First-principles data

1. interstitial O in amorphous InGaZnO4 (cooled at 3 K/ps), at a site where it rests at charge 0 as a peroxide ion, with O bonded to Zn at 2.08 Å, Ga at 2.20 Å, Zn at 2.21 Å, and O bonded to Ga at 1.93 Å, In at 2.20 Å, Fermi level at the conduction band minimum, against ½O2: DFT-HSE06 (remark: a learned potential made the glass; not checked against measurements, and a related check on crystals missed; a single hole may be bound too weakly; one site in one model) formation energy at charge -1 0.01 eV
2. LaAl2 (Fd-3m), off-stoichiometric, +0.2 at.% La: PBEsol + dilute-defect thermodynamics (remark: the same calculation in r2SCAN missed its lab check on diffusion in compounds; a lower path may exist) E_a = E_f + E_m for diffusion by the La interstitial mechanism at 300 °C, effective value 4.29 eV
3. a-InGaZnO (In:Ga:Zn = 1:1:4), O atom (bonded to 1 Ga and 3 Zn; 2.62 Å from the defect) at an O vacancy (charge 0; the missing O was bonded to 1 Ga and 3 Zn; nearest metals Zn at 1.5 Å, Ga at 1.6 Å, Zn at 2.2 Å, Zn at 2.6 Å and Zn at 2.8 Å): HSE06 on r²SCAN geometries (remark: such values missed their lab check; a learned potential made the glass; includes a lasting rearrangement of the glass) NQCC C_Q for ¹⁷O -3.86 MHz
4. Pca21-phase Hf0.5Zr0.5O2 doped with 3.12% Gd and 3.12% Ga (cation-site basis) and containing 1.56% compensating O vacancies (O-site basis), zero stress, single Hf15Zr15GdGaO63 SQS, single domain, axis 1 ∥ long axis, axis 3 ∥ P (fluorite reference): DFT (LDA) (remark: not checked against measurements) e33 -1.29 C/m², e31 -0.57 C/m², e32 -1.33 C/m², e15 0.00 C/m², e24 0.89 C/m²
5. the reaction cyclo[CH(O)CHCHCHCH]* → (Cp)* + O* on Mo(110): rev-vdW-DF2 length of the breaking O-C bond in the transition state 1.68 Å, imaginary frequency of the transition state (magnitude, rigid slab) 318 cm⁻¹, net charge on the adsorbate at the saddle point (Bader partitioning) -1.63 e, ZPE correction to E_a,fwd -0.06 eV
6. TiO2:Al,Li (rutile, 1 Al_Ti + 1 Li_i in 16 f.u.), space group Cm, lowest-energy configuration sampled, fully relaxed at zero pressure, a ≤ b in the parent rutile frame: DFT (LDA) (remark: not checked against measurements; the rutile cell can't hold a distortion that may lower it) lattice constant a 4.533 Å, lattice parameter b 4.598 Å, lattice constant c 2.909 Å, cell volume divided by the number of formula units 30.31 Å^3, maximum angular distortion of the unit cell from 90° 0.3 degrees
7. HfO2 in non-crystalline form, one H2 molecule, at one cell's limiting aperture, a ring window of 4 Hf and 4 O atoms, centered 1.28 Å from the closest atom of the undeformed glass, nearest contact H–O 1.48 Å: transition-state theory on r²SCAN+rVV10 (remark: not checked against measurements; a learned potential made the glass; bonds of the glass change; for the intact gas, which may also react with the glass; uncertain by an order of magnitude or more; a real film may be far more permeable) log10 of that cell's dilute-gas permeability in mol/(m s Pa) at 25 °C -59.0, log10 of that cell's dilute-gas permeability in mol/(m s Pa) at 200 °C -42.3, log10 of that cell's dilute-gas permeability in mol/(m s Pa) at 400 °C -33.9
8. C segregated at the fcc Ir Σ5 (210)[001] symmetric tilt GB, interstitial segregant, 1.21 atoms/nm² of boundary: r²SCAN + Landauer transport (remark: this method missed its lab check on pure metals' clean boundaries; may not be converged) added area-specific resistance vs. the undoped boundary 0.007 fΩ m², area-normalized resistance 0.462 fΩ m², R̄ 48.7 %, G/A (Landauer) 1.053 ×10¹⁵ S/m²
9. the gas-phase reaction Al(C2H5)2(hfac) → Al(C2H5)2 + hfac, hfac: hexafluoroacetylacetonate: a collision-limit estimate on CCSD(T)//PBE0-D3(BJ) with Lindemann falloff (remark: not checked against measurements) log10 of the upper-bound first-order rate constant (s⁻¹) at 300 °C under 100 Pa of N2 -31.3
10. bare ruthenium(0001), reaction Hf(NMe2)4 → C8H23HfN4* + H* (by C-H scission; Hf(NMe2)4 = tetrakis(dimethylamido)hafnium) at a full inhibitor layer of HCOOH (bound by HCOOH → CHO2* + ½ H2; 7.6 per nm²), less one molecule per cell,, at a gas pressure of 10 Pa, in a 1.57 nm² simulation cell: transition-state theory on rev-vdW-DF2//r²SCAN+rVV10 (remark: not checked against measurements; assumes that the H is carried off; the inhibitors move aside, over an unknown barrier; with estimated vibrations) base-10 logarithm of the per-site net rate in s⁻¹ at 150 °C, assuming no competing reactions -2.8, base-10 logarithm of the per-site net rate in s⁻¹ at 250 °C, assuming no competing reactions -3.6, base-10 logarithm of the per-site net rate in s⁻¹ at 350 °C, assuming no competing reactions -4.0
11. B–Tl pair (neutral atoms, isolated), lowest of the calculated electronic states: scalar-relativistic r²SCAN highest occupied one-electron energy level at an internuclear separation of 1.1 Å -5.89 eV, highest occupied one-electron energy level at an internuclear separation of 1.2 Å -5.90 eV, highest occupied one-electron energy level at an internuclear separation of 1.3 Å -5.86 eV, highest occupied one-electron energy level at an internuclear separation of 1.4 Å -5.78 eV, highest occupied one-electron energy level at an internuclear separation of 1.5 Å -5.67 eV, highest occupied one-electron energy level at an internuclear separation of 1.6 Å -5.53 eV
12. rutile GeO2 (P4_2/mnm), Hf replacing Ge (Hf_Ge), neutral defects, 1 × 10²⁰ cm⁻³, directionally averaged: PBEsol (partly with r²SCAN force constants) + T-matrix and Boltzmann transport (remark: the same calculation in r2SCAN missed its lab check) LTC at 300 K with the defect modelled solely by its mass difference ΔM 35.4 W/(m·K), LTC at 300 K with the defect modelled solely by changes in interatomic force constants 39.0 W/(m·K)
13. reaction Mo((CH3)3CN)2(N(CH3)2)2(g) + 4 SiH3Cl(g) → MoSi2(s) + (CH3)3CNH2(g) + CH3C(CH2)CH3(g) + 2 CH3NCH2(g) + 2 SiCl2(g) + 5 H2(g) + NH3(g): optB88-vdW//rev-vdW-DF2 (remark: this method missed its lab check, putting depositions too far uphill) ΔE_el for the reaction 3.11 eV, ΔG at 200 °C with each gas at 1 bar -1.70 eV, ΔG at 300 °C with each gas at 1 bar -2.63 eV, ΔG at 400 °C with each gas at 1 bar -3.57 eV
14. gaseous La(OH)3, name: trihydroxolanthanum: ωB97X-D3(BJ) zero point energy (ZPE) 0.996 eV, lowest harmonic vibrational frequency 37 cm⁻¹, harmonic wavenumber of the highest-frequency mode 3983 cm⁻¹
15. chlorine-passivated (2×1) reconstruction of the silicon (001) surface, outside the reaction site, reaction PH2C(CH3)3(g) → PHC(CH3)3* + H* (dissociative adsorption) at the two atoms of one dimer (bare Si and bare Si), 2.36 nm² surface cell: transition-state theory on HSE06-D3(BJ)//r²SCAN+rVV10 with a ωB97M-V cluster correction (remark: r2SCAN+rVV10 missed its lab check on barriers) log10[k(400 °C)/s⁻¹], starting from the adsorbed state 4.0, log10[k(600 °C)/s⁻¹], starting from the adsorbed state 6.1, log10[k(800 °C)/s⁻¹], starting from the adsorbed state 7.4, log10[k(1000 °C)/s⁻¹], starting from the adsorbed state 8.3
16. Pbcn ZrO2 (001) slab in vacuum (6 cation layers), H2O adsorbed on both surfaces at 2 per 28 Å² each, indexed to lattice parameters 5.0, 5.6 and 5.2 Å: LDA on r²SCAN+rVV10 geometries (remark: not checked against measurements; the Pbcn crystal isn't quite a minimum; it may have no barrier to the lower form; only metastable) energy measured from the monoclinic (P21/c) bulk and a reservoir of free H2O at 0 K 24.1 meV per cation